Calculated properties

The (11-20) surface of LiO (P-6m2) (6.2 Å film) was studied in r2SCAN, where its CBM depth below vacuum equals 1.83 eV.
Within OFR2, copper replacing silicon in CsCl-type iron monosilicide (substitution level 1/16) is found to have an average DOS within approximately ±0.4 eV of the Fermi level of 0.278 states/eV per atom.
Substitutional vanadium (16-fold site) in hexagonal niobium (Nb) (P6₃/mmc) (substitution level 1/36) was studied in r2SCAN, where its average DOS within approximately ±0.4 eV of the Fermi level equals 0.820 states/eV per atom.
S substituting for O (site 4 of 6) in P2WO8 (P-1) (1 in 32) was studied in r2SCAN+rVV10, where its substitutional energy equals 4.14 eV.
A neutral Mn-on-Ag antisite in MnAgAl2 (P4/mmm) (32-atom cell) was studied in vdW-DF2, where its average DOS within approximately ±0.4 eV of the Fermi level equals 0.490 states/eV per atom, its DOS spin polarization near EF equals -24.02 %, its total spin magnetic moment of the cell equals 18.11 μ_B and its max. atomic spin moment ms equals 2.192 μ_B.
The (100) surface of Au4GaSnSb2 (I4/mmm) (11.2 Å film) was studied in HSE06, where its work function φ equals 4.53 eV.
Within rev-vdW-DF2, triclinic BaPt₂InSn (P1̄) is found to have an average DOS within approximately ±0.4 eV of the Fermi level of 0.556 states/eV per atom.
A neutral Al-on-Cu antisite in Rh3CuAl4 (Pmmm) (32-atom cell) was studied in r2SCAN, where its average outward displacement of the defect's nearest neighbors equals 0.090 angstrom and its largest atomic shift in the host crystal equals 0.136 angstrom.
The neutral cadmium vacancy (site 2 of 4) in monoclinic Cd₄Zn₂S₅Te (Cm) (24-atom host supercell) was studied in r2SCAN (remark: doubtful: the moment doesn't fit the electron count, so bands are partly filled on this k-mesh), where its total spin magnetic moment of the cell equals 1.049 μ_B and its max. atomic spin moment ms equals 0.192 μ_B.
The neutral gold vacancy in monoclinic Au₂Ag₃ (C2/m) (supercell of 30 atoms, under silver-rich conditions) was studied in PET-OMat-S (machine-learned potential), where its E_form equals 0.68 eV.
Palladium replacing nickel in orthorhombic MgNiSn₂ (Cmmm) (substitution level 1/9) was studied in HSEsol, where its average DOS within approximately ±0.4 eV of the Fermi level equals 0.269 states/eV per atom.
Within LDA, arsenic replacing oxygen (site 1 of 3) in θ-alumina (substitution level 1/36) is found to have a total spin magnetic moment of the cell of 1 μ_B and a max. atomic spin moment ms of 0.647 μ_B.